crystal	symmetry	functional	result
cesium chromium sulfide (CsCr₃S₃)	P6₃/m	DFT-PBE	mean atomic volume 21.9 Å³ per atom
cubic quadruple perovskite SrMn₇O₁₂	-	DFT-r2SCAN	maximum on-site magnetic moment 3.37 μ_B; saturation magnetization 1.56 T; modulus of the electron spin polarization P(E_F) 100 %